Computed values

Task: estimate the DFT (r2SCAN) result for an In atom (neighbours O at 2.14, 2.22, 2.27, 2.37 and 2.45 Å; H at 1.81 Å; nearest metal Zn at 3.09 Å; 1.81 Å from the defect) at an O vacancy holding one H (charge -1; as H on metal; the missing O was bonded to 2 In and 2 Zn; nearest metals Zn at 1.6 Å, In at 1.9 Å, Zn at 2.3 Å, In at 2.8 Å and Zn at 3.5 Å) in amorphous multicomponent oxide with In, Ga and Zn cations in a mole ratio of 1:1:2 (remark: such values missed their lab check, which had only other elements; a learned potential made the glass; metals trap two of the electrons, and in HSE06 such forms are almost never as stable as charge +1).
Answer: quadrupole coupling C_Q of ¹¹⁵In -323 MHz and field-gradient asymmetry η 0.83

Task: estimate the hybrid DFT (HSE06) result for the O vacancy (V_O) in hexagonal La2O3 in No. 164 (charge +1, spin 1/2, on the O site with 6 La at a mean 2.73 Å, about D3d symmetry, nucleus: La with 6 O at 2.30 to 2.72 Å, with the most spin, mean of 6 alike) (remark: the isotropic part lacks core polarization).
Answer: principal ¹³⁹La hyperfine value (smallest in size) 102 MHz, principal ¹³⁹La hyperfine value (middle in size) 103 MHz and principal ¹³⁹La hyperfine value (largest in size) 167 MHz

Task: estimate the LAK on r2SCAN geometries result for a Zn atom (bonded to 4 O; to 5 O without the defect; 2.36 Å from the defect) at an O vacancy holding one H (charge -1; as H on metal; the missing O was bonded to 4 Zn; nearest metals Zn at 1.8 Å, Zn at 1.9 Å, Zn at 2.4 Å, Zn at 2.6 Å and Zn at 3.2 Å) in amorphous InZnO_x (In/Zn = 1/5) (remark: such values missed their lab check; a learned potential made the glass; it may ionize in a larger cell; metals trap two of the electrons, and in HSE06 such forms are almost never as stable as charge +1).
Answer: quadrupole coupling C_Q of ⁶⁷Zn -18.0 MHz

Task: estimate the rev-vdW-DF2//r2SCAN+rVV10 result for MoF6 adsorbed on TiN(111) surface with 1 ML of F at the lattice positions of the next N layer (surface cell area 0.93 nm²) (remark: not checked against measurements; includes a rearrangement of the surface).
Answer: molecular adsorption energy (negative if bound) -1.35 eV

Task: estimate the DFT (r2SCAN) result for interfacial C at coincident Mo(001)/TiN(001) (0.79 nm² of interface per solute atom, surface cell ratio 8:9, relative rotation 45°, residual TiN strain -0.7% / -0.7%) (remark: not checked against measurements; an idealized interface, with no sites tried inside the TiN).
Answer: free-surface segregation energy from an interstitial site in bulk Mo (negative if bound) (solute on the TiN fracture surface) 0.66 eV

Q: What does optB88-vdW//rev-vdW-DF2 give for CCH2CH2C adsorbed on Ir(111) (remark: the same calculation in rev-vdW-DF2 missed its lab check)?
A: The formation energy (against CH4(g) and H2(g)) is 2.77 eV.

Task: estimate the one-shot HSE06 on r2SCAN+rVV10 orbitals and geometries result for a substrate-free (-201) film of beta-Ga2O3 (C2/m) made up of 6 cationic layers (indexed using lattice parameters 12.2, 3.0 and 5.8 Å, 2×1 simulation cell, 4 H2O per 45 Å² added to each of the two surfaces) (remark: not checked against measurements).
Answer: energy relative to the bulk β (C2/m) phase and free H2O at 0 K -140.1 meV per cation

Task: estimate the PBE0-D3(BJ) on r2SCAN+rVV10 geometries result for one CH4 molecule in hydrogenated amorphous silicon carbide (SiC:H) with 42% H (modelled as Si40C44H60) (at one cell's bottleneck, centred 1.52 Å from the nearest atom of the undisturbed glass, closest contact H to H 1.77 Å) (remark: not checked against measurements; the glass is a bond-switching model; a lower path may be missing).
Answer: barrier to permeation (highest point of the easiest path through the glass, relative to the free gas) 1.26 eV and barrier to diffusion (highest point of the easiest path through the glass, relative to the lowest site) 1.43 eV

Task: estimate the scalar-relativistic r2SCAN result for an isolated pair of neutral Tc and Sb atoms (lowest electronic state found, the interaction energy over the bare nuclei's repulsion) (remark: not checked against measurements).
Answer: screening function (0.35 Å apart) 0.0946, screening function (0.4 Å apart) 0.0743, screening function (0.45 Å apart) 0.0601, screening function (0.5 Å apart) 0.0496, screening function (0.6 Å apart) 0.0341 and screening function (0.7 Å apart) 0.0229

Task: estimate the PBE0-D3(BJ) result for the gas-phase reaction Hf(NHiPr)(NMe2)3 → HfH(NMe2)3 + HN=CMe2 (remark: not checked against measurements).
Answer: reaction enthalpy at 298 K 179.5 kJ/mol and reaction entropy at 298 K and 1 bar 177 J/(mol K)

Task: estimate the DFT (PBEsol) result for a single molybdenum adatom on Cu(100) whose surface layer is a quarter Pd (remark: not checked against measurements; the added element's arrangement is assumed).
Answer: hopping diffusion barrier in the easiest direction 0.628 eV and barrier for exchange with a surface atom 0.529 eV

Task: estimate the LC-ωPBE-D3(BJ)/SMD//B3LYP-D4 result for the aqueous cleavage of the Si-Sb bond of SiH2(OH)-SbH2 (a cluster model of antimony-doped silicon) by water (direct mechanism in pure water, no adduct, 3 extra explicit H2O) (remark: this method missed its lab check).
Answer: Gibbs energy of the reactant complex relative to the separated reactants (25 °C) 13.8 kJ/mol, Gibbs energy of the first transition state relative to the separated reactants (Si-O forms, Si-Sb breaks and H transfer, 25 °C) 66.2 kJ/mol, Gibbs energy of the intermediate relative to the separated reactants (with the bond broken and a new group on the center, 25 °C) 46.5 kJ/mol, Gibbs energy of the second transition state relative to the separated reactants (H transfer, 25 °C) 45.9 kJ/mol and Gibbs energy of the product complex relative to the separated reactants (25 °C) -58.4 kJ/mol